{"formula": "Ti4InC2Se", "sg": "P-6m2", "xc": "HSE", "mean density of states in a window of roughly ±0.2 eV centred on E_F [states/eV per atom]": 0.195}
{"formula": "InAl2PAs2", "sg": "I-4m2", "xc": "PET-OMat-S (machine-learned potential)", "remark": "without LO-TO splitting", "highest Γ-point phonon frequency [1/cm]": 391}
{"formula": "Ti6VMoC4", "sg": "R3m", "xc": "HSE", "average volume per atom [Å³/atom]": 12.5}
{"formula": "MgYZn2In", "sg": "I-4m2", "xc": "HSE", "ΔH_f [eV atom⁻¹]": -0.34}
{"formula": "BaMgAl2Si", "sg": "Imm2", "xc": "GGA-PBEsol", "Debye temperature (elastic) [K]": 381.2}
{"formula": "Hf8CuRuRh2", "sg": "I4/mmm", "xc": "GGA-PBEsol", "ΔH_f [eV atom⁻¹]": -0.45}
{"formula": "LaZnGa", "sg": "P4/nmm", "xc": "PET-OMAD-S (machine-learned potential)", "G_VRH [GPa]": 25.88, "polycrystalline Young's modulus (Hill) [GPa]": 68.28, "second-order elastic constant C11 [GPa]": 128.9, "second-order elastic constant C12 [GPa]": 5.43, "second-order elastic constant C13 [GPa]": 43.04, "second-order elastic constant C33 [GPa]": 132.7}
{"formula": "CaMgSe2", "sg": "R-3m", "xc": "GGA-PBEsol", "m_e* [mₑ]": 0.41}
{"formula": "V2AlC MAX phase", "xc": "GGA-PBEsol", "lowest ω_opt(Γ) (< 0 if imaginary) [1/cm]": 110.4}
{"formula": "VCr3Se5S", "sg": "P1", "xc": "evGW0@r²SCAN", "remark": "doubtful", "calculated electronic band gap [eV]": 0.78}
{"formula": "MgCu2GeTe4", "sg": "I-42m", "case": "pressure: 4 GPa", "xc": "PET-OMat-S (machine-learned potential)", "lowest ω_opt(Γ) (< 0 if imaginary) [1/cm]": 32.39}
{"formula": "ZnTiF6", "sg": "C2/m", "xc": "mBEEF", "average volume per atom [Å³/atom]": 14.1}
{"formula": "CsKAuAs", "sg": "Ama2", "xc": "GGA-PBEsol", "remark": "doubtful", "mean electronic dielectric constant ε_∞": 7.476, "long-wavelength index of refraction (isotropic average)": 2.734}
{"formula": "GaAlNP", "sg": "R3m", "case": "biaxial ε_∥ = -0.5%, (0001) plane", "xc": "GGA-PBEsol", "remark": "without LO-TO splitting", "highest Γ-point phonon frequency [1/cm]": 667}
{"formula": "Ti2RhPtAl2", "sg": "P-6m2", "xc": "HSE", "mean density of states in a window of roughly ±0.2 eV centred on E_F [states/eV per atom]": 0.372, "G_VRH [GPa]": 34.66, "polycrystalline Young's modulus (Hill) [GPa]": 97.51, "second-order elastic constant C11 [GPa]": 289.0, "second-order elastic constant C12 [GPa]": 152.5, "second-order elastic constant C13 [GPa]": 110.3}
{"formula": "GaAl4AsSb4", "sg": "R3m", "case": "+1.5% biaxial strain in the (0001) plane", "xc": "HSE", "average volume per atom [Å³/atom]": 28.7}
{"formula": "GaInAsBi", "sg": "P3m1", "xc": "GGA-PBEsol", "lowest ω_opt(Γ) (< 0 if imaginary) [1/cm]": 18.90}
{"formula": "B19 MoPt", "xc": "GGA-PBEsol", "ΔH_f [eV atom⁻¹]": -0.36}
{"formula": "LaFCl2", "sg": "P63/mmc", "xc": "DFT-LDA", "calculated direct gap E_g,dir [eV]": 4.132}
{"formula": "NaBiSeTe", "sg": "R3m", "xc": "mBEEF", "ΔH_f [eV atom⁻¹]": -0.66}
{"formula": "wurtzite ZnTe", "sg": "P63mc", "case": "-2.4% biaxial strain in the (10-10) plane", "xc": "r²SCAN", "unit cell dimension c [angstrom]": 6.930, "theoretical density [g/cm³]": 5.777, "⟨d_NN⟩ [angstrom]": 2.613, "shortest center-to-vertex distance in the Zn coordination polyhedron [angstrom]": 2.613, "d_max from Zn to its first coordination shell [angstrom]": 2.639, "(10-10) out-of-plane strain [%]": 1.846, "experimental value": "unstrained ZnTe (F-43m): density 5.72 g/cm³; unstrained ZnTe (hexagonal high-temperature form, P63mc): a = 4.31, c = 7.09 Å (high-temperature form, above 430 C)"}
{"formula": "Bi2Sn2O7", "sg": "C2/m", "xc": "HSE", "m_e* [mₑ]": 0.57}
{"formula": "Mg5Au", "sg": "P4/mmm", "case": "constrained to the Mg5Ni lattice", "xc": "HSE", "mean density of states in a window of roughly ±0.2 eV centred on E_F [states/eV per atom]": 0.336}
{"formula": "WTa", "sg": "Fd-3m", "xc": "PET-MAD-S 1.6 (machine-learned potential)", "average volume per atom [Å³/atom]": 16.8}
{"formula": "Ca2MnO3", "sg": "Immm", "xc": "r²SCAN", "highest spin moment of any atom [μB]": 4.406}
{"formula": "K2MgSiS4", "sg": "I-42m", "xc": "vdW-DF-C09", "ΔH_f [eV atom⁻¹]": -1.42}
{"formula": "Ti2Pt2GeSi", "sg": "R3m", "case": "(0001) in-plane biaxial strain of -3%, no out-of-plane cell relaxation", "xc": "GGA-PBEsol", "remark": "doubtful", "ε_s": 22.2}
{"formula": "Ba2HfZrN4", "sg": "I-4", "xc": "r²SCAN", "remark": "without LO-TO splitting", "highest Γ-point phonon frequency [1/cm]": 801}
{"formula": "Al4AsSb3", "sg": "Pmm2", "xc": "r²SCAN+D4", "m_e* [mₑ]": 0.23}
{"formula": "Ag3AuCu2Sn2", "sg": "Amm2", "xc": "SevenNet-0 (machine-learned potential)", "G_VRH [GPa]": 10.30, "polycrystalline Young's modulus (Hill) [GPa]": 29.69, "Poisson's ratio ν_H in the Hill approximation": 0.442, "longitudinal acoustic velocity (polycrystalline average) [km/s]": 3.102, "aggregate shear-wave velocity V_S [km/s]": 1.002, "Debye temperature (elastic) [K]": 129.8}
{"formula": "cubic Laves phase HfCr2", "xc": "SG4", "average volume per atom [Å³/atom]": 14.4}
{"formula": "Ra2ZrTiO6", "sg": "Fm-3m", "xc": "GGA-PBEsol", "ΔH_f [eV atom⁻¹]": -3.20}